DFT results

intermetallic Sr₃Pd₃Ga₂ (#63) was studied in DFT-r2SCAN, where its average volume per atom equals 24.1 Å^3/atom.
the silver scandium tin sulfide AgScSnS₃ (#62) was studied in DFT-HSE06, where its theoretical minimum direct energy gap equals 2.03 eV, its theoretical fundamental gap including spin–orbit effects equals 2.02 eV and its theoretical lowest direct energy gap with spin–orbit effects equals 2.02 eV.
intermetallic YTiNi (#129) was studied in DFT-r2SCAN, where its volume-normalised absorption cross-section of a small spherical particle in water over 400–700 nm equals 14 μm²/μm³ and its volume-normalised absorption cross-section of a small spherical particle in water over 700–1350 nm equals 5.4 μm²/μm³.
Within r2SCAN+rVV10 shifted to the HSE06 gap, the francium rhodium sulfide Fr₂Rh₃S₄ (#69) is found to have a theoretical offset of the absorption onset above the band gap of 0.78 eV, an energy at which direct absorption first reaches 10 per micrometre of 2.30 eV, an α at 589 nm (direct transitions only) of 1.1 per μm and an ideal solar conversion efficiency of a 0.5 micron thick PV cell without phonon-assisted absorption of 11.0 %.
the barium platinum zinc arsenide Ba₃Pt₂Zn₂As₄ (#164) was studied in r2SCAN+rVV10, where its ⟨V_Bader⟩(Ba) equals 26.2 Å³, its ⟨V_Bader⟩(Pt) equals 26.7 Å³, its ⟨V_Bader⟩(Zn) equals 16.2 Å³ and its ⟨V_Bader⟩(As) equals 27.2 Å³.
Within DFT-r2SCAN, the barium bismuth aluminum oxide BaBi₂Al₂O₇ (#155) is found to have an effective mass of conduction electrons within the a–b plane of 0.60 m_e and a m_e*[001] of 48 m_e.
Within r2SCAN+rVV10, C10H13N3O3 (P-1) is found to have a N 2p PDOS per atom integrated over occupied states of 3.1 and a mean energy of the filled nitrogen 2p states measured from the valence band edge of -6.36 eV.
Mg2InTaN4 (I-42m) was studied in DFT-r2SCAN, where its shear modulus G equals 62.9 GPa, its Young's modulus of elasticity equals 164 GPa, its Poisson's ratio ν equals 0.30, its ρ equals 6.06 g cm⁻³, its bulk modulus equals 140 GPa and its universal anisotropy index A^U equals 0.92.
the strontium palladium arsenide SrPdAs₂ (#63) was studied in DFT-r2SCAN, where its ⟨V_Bader⟩(Sr) equals 19.1 Å³, its ⟨V_Bader⟩(Pd) equals 20.1 Å³ and its ⟨V_Bader⟩(As) equals 24.7 Å³.
Ba2InPuO6 (I4/m) was studied in r2SCAN+U, where its ⟨V_Bader⟩(Ba) equals 23.2 Å³, its ⟨V_Bader⟩(In) equals 11.3 Å³, its ⟨V_Bader⟩(Pu) equals 14.1 Å³ and its ⟨V_Bader⟩(O) equals 14.0 Å³.
the iridium gallium germanide IrGaGe (#216) was studied in DFT-r2SCAN, where its ⟨V_Bader⟩(Ir) equals 22.3 Å³, its ⟨V_Bader⟩(Ga) equals 13.3 Å³ and its ⟨V_Bader⟩(Ge) equals 15.7 Å³.
BaThI6 (Cc) was studied in r2SCAN+rVV10, where its formation energy equals -1.61 eV atom⁻¹.
Tl₂SiS₃ (#2) was studied in r2SCAN+rVV10, where its elastic stiffness constant C11 equals 33.5 GPa, its elastic stiffness constant C12 equals 15.6 GPa, its elastic stiffness constant C13 equals 12.6 GPa, its elastic stiffness constant C22 equals 38.7 GPa, its elastic stiffness constant C23 equals 14.7 GPa and its elastic stiffness constant C33 equals 50.9 GPa.
Ba2CeHgSe5 (Cmc21) was studied in r2SCAN+rVV10, where its Hg–Se nearest-neighbor distance equals 2.55 Å, its Ce–Se nearest-neighbor distance equals 2.79 Å and its Ba–Se nearest-neighbor distance equals 3.22 Å.
Within DFT-r2SCAN, intermetallic Ti₆MnGa₃ (#11) is found to have a ⟨V_Bader⟩(Ti) of 12.1 Å³, a ⟨V_Bader⟩(Mn) of 19.1 Å³ and a ⟨V_Bader⟩(Ga) of 20.6 Å³.
intermetallic LaPt₂Ga₂ (#139) was studied in DFT-r2SCAN, where its real relative permittivity (n² − k²) at 633 nm equals -5.5 and its imaginary permittivity ε″ at 633 nm equals 12.